{"compound": "Al4CuPt3", "space_group": "R3", "method": "TPSS", "volume [Å³/atom]": 14.4}
{"compound": "IrMn3N", "space_group": "Pm-3m", "method": "GGA-PBE", "remark": "doubtful", "density of states within about 0.2 eV of the Fermi level [states/eV per atom]": 1.266}
{"compound": "Ge4SSeTe2", "space_group": "C2/m", "method": "GGA-PBE", "lattice constant a [Å]": 13.51, "lattice constant b [Å]": 4.094, "lattice constant c [Å]": 7.089, "density [g/cm³]": 5.648, "mean distance to the nearest neighbour [Å]": 2.832, "β of the conventional cell [°]": 100.1}
{"compound": "Ag2InMg", "space_group": "Fm-3m", "method": "PET-OMAD-S (machine-learned potential)", "energy of formation [eV/atom]": -0.18}
{"compound": "C5Si4Sn", "space_group": "P3m1", "method": "GFN1-xTB (tight binding)", "lowest optical phonon at the zone centre (negative if imaginary) [cm⁻¹]": 87.99}
{"compound": "N2NbV", "space_group": "Pmm2", "system": "+2.25% biaxial strain in the (001) plane", "method": "GGA-PBEsol", "longest distance from N to its first shell of neighbours [Å]": 2.196, "strain normal to the (001) plane [%]": -1.207}
{"compound": "CsRbSnFI5", "space_group": "Imm2", "method": "PET-MAD-S 1.6 (machine-learned potential)", "volume [Å³/atom]": 42.6}
{"compound": "Co3Fe4Ni", "space_group": "I4/mmm", "system": "+2.4% biaxial strain in the (100) plane", "method": "PET-OMat-S (machine-learned potential)", "volume [Å³/atom]": 11.8}
{"compound": "C2NbSi", "space_group": "P63mc", "method": "r²SCAN", "density of states within about 0.2 eV of the Fermi level [states/eV per atom]": 0.388}
{"compound": "N3NbTa3Zr2", "space_group": "Cm", "system": "+1% biaxial strain in the (001) plane", "method": "PET-OMat-S (machine-learned potential)", "volume [Å³/atom]": 14.4}
{"compound": "Bi3Ni4Sb", "space_group": "P-6m2", "method": "GGA-PBE", "volume [Å³/atom]": 19.7}
{"compound": "CGeSn2", "space_group": "Pmm2", "method": "SCAN", "volume [Å³/atom]": 21.5}